* WO2(SO4) (Pc, monoclinic): r2SCAN+D4 V/N 14.6 Å^3/atom
* GaAsP2O8 (P1, triclinic): r²SCAN V/N 13.9 Å^3/atom
* Ba2ZrSi2O8 (P-3): r²SCAN V/N 16.8 Å^3/atom
* Ca2Mo3N7 (P-421m, tetragonal): r²SCAN V/N 15.3 Å^3/atom